amorphous In-Zn-O with In:Zn = 2:1, In atom (bonded to 6 O at 2.15 to 2.35 Å), defect-free, melt-quenched sample 5
functional: HSE06 on r2SCAN geometries
remark: such values missed their lab check, which had only other elements; a learned potential made the glass
C_Q(¹¹⁵In): -200 MHz

amorphous In-Ga-Zn oxide (In:Ga:Zn = 3:2:1), In atom (bonded to 6 O; 3.83 Å from the defect) at an O vacancy holding one H (charge +1; as H on metal; the missing O was bonded to 2 In and 1 Ga; nearest metals In at 1.9 Å, In at 2.1 Å, Ga at 2.7 Å, Ga at 3.1 Å and Ga at 3.4 Å)
functional: r2SCAN
remark: such values missed their lab check, which had only other elements; a learned potential made the glass
C_Q(¹¹⁵In): -133 MHz
electric-field-gradient (EFG) asymmetry η: 0.32